DFT results

At the r2SCAN level, Nb₂TaN₃ in P6̄m2, hexagonal shows a net magnetization of 0.00 μ_B/atom.
At the r2SCAN+rVV10 level, Al₂Li₃SbTe₂Br₂ in I4̄m2, tetragonal shows a net magnetization of 0.00 μ_B/atom.
According to HSE06, SrO2 in C2/c has a net magnetization of 0.00 μ_B/atom.
According to r2SCAN+rVV10, AcVO4 in P21/c has a net magnetization of 0.00 μ_B/atom.